Simulation summary

| Compound | Symmetry | Method | Remark | Calculated band gap with spin-orbit coupling [eV] |
|---|---|---|---|---|
| tetragonal PrNi2Sn2 | I4/mmm, no. 139 | r2SCAN | 4f levels left out | 0.00 |
| tetragonal Pd5GaSb | P4/mmm, no. 123 | HSE06 | - | 0.00 |
| hexagonal SrCuAu | P-6m2, no. 187 | r2SCAN | - | 0.00 |
| hexagonal LaRh6Bi4 | P-6m2, no. 187 | r2SCAN | - | 0.00 |
| Au4In3Sb3 | P3m1 | r2SCAN | - | 0.00 |
| orthorhombic Cu3SnF8 | C222, no. 21 | r2SCAN | - | 0.00 |
| tetragonal SrRuIrGe2 | I-4m2, no. 119 | r2SCAN | - | 0.00 |
| Pt5TlSi | P4/mmm | r2SCAN | - | 0.00 |
| orthorhombic Nb2Ru5Ir | Pbam, no. 55 | r2SCAN | - | 0.00 |
| rhombohedral Li2Ba2PtO6 | R-3m, no. 166 | r2SCAN | - | 0.00 |
| orthorhombic Mg2Au | Pnma, no. 62 | r2SCAN | - | 0.00 |
| tetragonal Ba4CaTi5O15 | P4/mmm, no. 123 | HSE06 | - | 3.19 |
| TaNiPt14 | P4/mmm | r2SCAN | - | 0.00 |
| Y6BiSb3As2 | C2/m | r2SCAN+rVV10 | - | 0.00 |
| monoclinic Ca3AuSi3 | C2/m, no. 12 | r2SCAN | - | 0.00 |
| rhombohedral Hf12TiN7 | R-3, no. 148 | r2SCAN | - | 0.00 |
| tetragonal HfZrRh4Zn2 | P4/mmm, no. 123 | r2SCAN | - | 0.00 |
| monoclinic Ca2Pd3Bi2 | C2/m, no. 12 | r2SCAN | - | 0.00 |
| tetragonal ScPdCuAu | I-4m2, no. 119 | r2SCAN | - | 0.00 |
| La2Ni4SbAs3 | P-4m2 | HSE06 | - | 0.00 |
| hexagonal MgPtGa | P6_3/mmc, no. 194 | r2SCAN | - | 0.00 |
| rhombohedral Pb2AsI | R-3m, no. 166 | HSE06 | - | 0.00 |
| monoclinic Th6AsP2S3 | C2/m, no. 12 | r2SCAN | - | 0.00 |
| monoclinic Y4Te2SeS | P2/m, no. 10 | HSE06 | - | 0.00 |